Fe14CoGe in Cmmm; r2SCAN meta-GGA; formation energy -0.05 eV/atom
La5Si3 in P63/mcm; r2SCAN+rVV10 (remark: the magnetic order is undecided); largest site-resolved magnetic moment 0.20 μB; μ_0M_s 0.12 T; absolute value of the spin polarization at EF 34 %; energetic preference for ferromagnetism over the lowest-lying alternative ordering 14 meV per magnetic atom
hexagonal RuMnGe in No. 189; r2SCAN meta-GGA; cell volume per atom 14.4 Å³/atom
orthorhombic Ga3V12Ge in No. 47; r2SCAN meta-GGA; computed band gap 0.00 eV